Computed values

[DFT (r2SCAN)] ScMg2TiCu4 [#123]: n(Sc 3d) per atom summed over filled states = 2.1, band center ε_3d − E_F of occupied Sc states = -1.81 eV, n(Ti 3d) per atom summed over filled states = 3.2, band center ε_3d − E_F of occupied Ti states = -1.61 eV, n(Cu 3d) per atom summed over filled states = 9.7, band center ε_3d − E_F of occupied Cu states = -3.28 eV
[DFT (r2SCAN)] YbPdSb [Pnma]: reflection dip wavelength λ_dip = 600 nm, dip reflectivity R_dip = 33 %
[DFT (r2SCAN)] AgGaGeS4 [#82]: ⟨V_Bader⟩(Ag) = 21.6 Å3, ⟨V_Bader⟩(Ga) = 12.7 Å3, ⟨V_Bader⟩(Ge) = 12.9 Å3, ⟨V_Bader⟩(S) = 28.0 Å3
[DFT (r2SCAN)] BaCaMg2Ga2 [#164]: Ba 5d partial density of states at the Fermi level per eV per Ba atom = 0.72, Ca 3d partial density of states at the Fermi level per eV per Ca atom = 0.40, Ga 4s partial density of states at the Fermi level per eV per Ga atom = 0.019, Ga 4p partial density of states at the Fermi level per eV per Ga atom = 0.83
[r2SCAN+rVV10] C22H40N14S4 [P-1]: mean net atomic charge of C from Bader analysis = 0.47 e, mean net atomic charge of H from Bader analysis = 0.22 e, mean net atomic charge of N from Bader analysis = -1.31 e, mean net atomic charge of S from Bader analysis = -0.22 e
[r2SCAN+rVV10] Y3Se2 [P-3m1]: imaginary dielectric function ε_2 (interband only) at 3 eV = 2.9, imaginary dielectric function ε_2 (interband only) at 5 eV = 5.7
[r2SCAN+rVV10] TlBr2 [#52]: electron effective mass along b = 0.58 mₑ, electron effective mass along the a axis = 0.61 mₑ, m_e* along c = 0.75 mₑ
[DFT (r2SCAN)] Zr6NiSb2 [#189]: calculated energy gap = 0.00 eV